Computed values

## ferroelectric Pca2_1 Hf0.5Zr0.5O2(001) film sandwiched between Ru(0001) electrodes under short-circuit conditions, 8 cation planes thick, ordered alloy, hcp Ru strained to fit the film, abrupt single-domain model, polarization counted from cubic fluorite, polarized from bottom to top, with one O vacancy in the outermost layer at the top interface, one per 79 Å², neutral cell, planes counted from the interface that the polarization points away from
r2SCAN+rVV10 results
remark: not checked against measurements; the electrode is strained by up to 5.9%
layer-averaged cation Bader charge (cation layer 7): 2.67 e
layer-averaged cation Bader charge (cation layer 8): 2.36 e

## wurtzite Ga0.67Sc0.33N(0001) thin-film capacitor with its top and bottom Ta(110) electrodes shorted together, 8 cation planes thick, ordered alloy with zigzag chains of the rarer cation, bcc Ta strained to fit the film, single domain, planes counted from the interface that the polarization points away from
r2SCAN+rVV10 results
remark: not checked against measurements; the electrode is strained by up to 6.4%; an interface reacted
layer-averaged cation Bader charge (cation layer 7): 1.44 e
layer-averaged cation Bader charge (cation layer 8): 0.63 e

## short-circuited WN/wz-Zn0.67Mg0.33O/WN heterostructure (W-terminated electrodes, all layers (0001)-oriented), 8 cation planes thick, ordered alloy with zigzag chains of the rarer cation, NiAs-type WN strained to fit the film, single domain, planes counted from the interface that the polarization points away from
r2SCAN+rVV10 results
remark: not checked against measurements; an interface reacted
layer-averaged cation Bader charge (cation layer 7): 1.38 e
layer-averaged cation Bader charge (cation layer 8): 0.87 e

## short-circuited Pd/PbZr0.5Ti0.5O3/Pd heterostructure (tetragonal P4mm film, all layers (001)-oriented), 16 cation planes thick, ending in (Zr,Ti)O2 below and PbO above, ordered alloy, fcc Pd strained to fit the film, single domain, polarized toward the top interface, planes counted from the interface that the polarization points away from
r2SCAN+rVV10 results
remark: not checked against measurements
layer-averaged cation Bader charge (cation layer 7): 2.45 e
layer-averaged cation Bader charge (cation layer 8): 1.40 e
layer-averaged cation Bader charge (cation layer 9): 2.45 e
layer-averaged cation Bader charge (cation layer 10): 1.40 e
layer-averaged cation Bader charge (cation layer 11): 2.45 e
layer-averaged cation Bader charge (cation layer 12): 1.40 e

## shorted capacitor of polar (Pca21) Hf0.5Zr0.5O2 (001) on Ti-ended TiN(111) and under Nb-ended NbN(111), 8 cation planes thick, ordered alloy, rock-salt TiN and rock-salt NbN strained to fit the film, abrupt single-domain model, polarization counted from cubic fluorite, polarized away from the top interface, planes counted from the interface that the polarization points away from
r2SCAN+rVV10 results
remark: not checked against measurements; an electrode reconstructed; the film became distorted at an interface
layer-averaged cation Bader charge (cation layer 7): 2.54 e
layer-averaged cation Bader charge (cation layer 8): 1.96 e

## ferroelectric o-phase (Pca21) ZrO2 (001) layer between two grounded Ti-terminated TiN (111) contacts, 8 cation planes thick, rock-salt TiN strained to fit the film, abrupt single-domain model, polarization counted from cubic fluorite, with 1/2 O removed and 1/2 N added for each outermost cation at its top interface, polarized away from the top interface, planes counted from the interface that the polarization points away from
r2SCAN+rVV10 results
remark: not checked against measurements
layer-averaged cation Bader charge (cation layer 7): 2.64 e
layer-averaged cation Bader charge (cation layer 8): 1.90 e

## short-circuited WN/wz-ZnO/WN heterostructure (N-terminated electrodes, all layers (0001)-oriented), 8 cation layers thick, NiAs-type WN strained to match the film, single domain with abrupt interfaces, layers numbered along the polarization direction
r2SCAN+rVV10 results
remark: not checked against measurements; an electrode reconstructed
layer-averaged cation Bader charge (cation layer 7): 1.27 e
layer-averaged cation Bader charge (cation layer 8): 1.29 e

## short-circuited Pt/PbZr0.5Ti0.5O3/Pt heterostructure (tetragonal P4mm film, all layers (001)-oriented), 16 cation planes thick, ending in (Zr,Ti)O2 below and PbO above, ordered alloy, fcc Pt strained to fit the film, abrupt single-domain model, polarized away from the top interface, planes counted from the interface that the polarization points away from
r2SCAN+rVV10 results
remark: not checked against measurements
layer-averaged cation Bader charge (cation layer 7): 1.40 e
layer-averaged cation Bader charge (cation layer 8): 2.46 e
layer-averaged cation Bader charge (cation layer 9): 1.40 e
layer-averaged cation Bader charge (cation layer 10): 2.46 e
layer-averaged cation Bader charge (cation layer 11): 1.40 e
layer-averaged cation Bader charge (cation layer 12): 2.46 e